- Ba3CaCr4(PO4)8 in C2: hybrid DFT (HSE06) (remark: the magnetic order is undecided) maximum on-site magnetic moment 1.69 Bohr magnetons, saturation magnetization 0.15 T, energy of the lowest non-ferromagnetic order relative to the ferromagnetic state 0.0 meV per magnetic atom
- Tl16Hg7TcTe16 in P1, no. 1: DFT (r2SCAN) maximum on-site magnetic moment 3.02 Bohr magnetons, saturation magnetization 0.00 T, energy of the lowest non-ferromagnetic order relative to the ferromagnetic state -5 meV per magnetic atom
- Ba8La15CrO32 in R-3m, no. 166: hybrid DFT (HSE06) (remark: the magnetic order is undecided) maximum on-site magnetic moment 2.59 Bohr magnetons, saturation magnetization 0.03 T
- Cu8In7CrSe8S8 in C2: r²SCANh maximum on-site magnetic moment 3.14 Bohr magnetons, saturation magnetization 0.05 T
- Sr7Cu8PdO16 in C2/m: hybrid DFT (HSE06) (remark: the magnetic order is undecided) maximum on-site magnetic moment 1.32 Bohr magnetons, saturation magnetization 0.06 T, energy of the lowest non-ferromagnetic order relative to the ferromagnetic state -162 meV per magnetic atom
- CrTi7(CO3)16 in P-1, no. 2: DFT (r2SCAN) (remark: the magnetic order is undecided) maximum on-site magnetic moment 1.75 Bohr magnetons, saturation magnetization 0.03 T, energy of the lowest non-ferromagnetic order relative to the ferromagnetic state 0.0 meV per magnetic atom
- CuCrTeO6 in P42nm, no. 102: r²SCAN+U maximum on-site magnetic moment 2.25 Bohr magnetons, saturation magnetization 0.13 T, absolute spin polarisation at the Fermi level 100 %, energy of the lowest non-ferromagnetic order relative to the ferromagnetic state -72 meV per magnetic atom
- GdPd in Cmcm, no. 63: DFT (r2SCAN) (remark: the magnetic order is undecided) maximum on-site magnetic moment 7.13 Bohr magnetons, saturation magnetization 1.89 T, absolute spin polarisation at the Fermi level 2 %, energy of the lowest non-ferromagnetic order relative to the ferromagnetic state 2 meV per magnetic atom; vs measured: saturation magnetisation 2.02 T (CrB type, polycrystal, 3.95 K, vibrating sample magnetometer)